paratellurite (TeO2), (100)-oriented surface, 9.7 Å thick film; MACE-MPA-0 (machine-learned potential); surface energy: 0.37 J/m2
rhombohedral TiCuAl2 intermetallic [R-3m, #166], (11-20)-oriented surface, 7.1 Å thick film; r²SCAN+D3(BJ) (remark: doubtful: it includes the strain energy of another functional's geometry); surface energy: 1.67 J/m2
LuNiAl2 [Cmcm], (001) surface, 13.5 Å film; BLYP (remark: doubtful: it includes the strain energy of another functional's geometry); surface energy: 1.37 J/m2
tetragonal ordered TiIn0.8Al0.2 [P4/mmm, #123], (101)-oriented surface, 8.7 Å thick film; r2SCAN meta-GGA; surface energy: 1.68 J/m2
hexagonal barium palladium germanide BaPd2Ge [P6_3/mmc, #194], (11-20)-oriented surface, 8.8 Å thick film; HSE06 hybrid DFT (remark: doubtful: it includes the strain energy of another functional's geometry); surface energy: 0.85 J/m2
triclinic vanadium ruthenium oxide VRuO3 [P-1, #2], (010)-oriented surface, 12.7 Å thick film; SevenNet-0 (machine-learned potential); surface energy: 1.76 J/m2
KBrF6 [R-3m], (11-20) surface, 11.5 Å film; r2SCAN meta-GGA; surface energy: 0.09 J/m2
tetragonal ordered In0.75Ga0.25P [I-42m, #121], (100)-oriented surface, 11.5 Å thick film; HSE06 hybrid DFT; surface energy: 1.03 J/m2
V5GaAl2 [I4/mmm], (100) surface, 9.1 Å film; DFT (PBEsol); surface energy: 2.14 J/m2
orthorhombic ordered Cd0.5Zn0.5O [Cmc2_1, #36], (010)-oriented surface, 6.3 Å thick film; r²SCAN+SOC (remark: doubtful: it includes the strain energy of another functional's geometry); surface energy: 1.22 J/m2
rhombohedral Ba2PI [R-3m, #166], (11-20)-oriented surface, 11.7 Å thick film; r²SCAN+SOC (remark: doubtful: it includes the strain energy of another functional's geometry); surface energy: 0.57 J/m2
monoclinic magnesium boride Mg2B [C2/m, #12], (010)-oriented surface, 9.4 Å thick film; DFT-LDA (remark: doubtful: it includes the strain energy of another functional's geometry); surface energy: 1.42 J/m2